Computed values

Se3TeZn4 [R3m, rhombohedral]
functional: r²SCAN+rVV10
highest mode slope: 4.9 cm-1/GPa
highest mode Gruneisen parameter: 1.29
least Gruneisen parameter of modes from 50 cm-1: -1.3
bulk modulus: 63 GPa

CaHfSi2O7 [C2]
functional: r2SCAN
remark: signs depend on the cell's orientation
electrons' part of the Pockels coefficient (r41): 0.36 pm/V
electrons' part of the Pockels coefficient (r43): -0.25 pm/V
electrons' part of the Pockels coefficient (r32): -0.26 pm/V
electrons' part of the Pockels coefficient (r52): 0.36 pm/V
electrons' part of the Pockels coefficient (r63): 0.35 pm/V
electrons' part of the Pockels coefficient (r22): 0.38 pm/V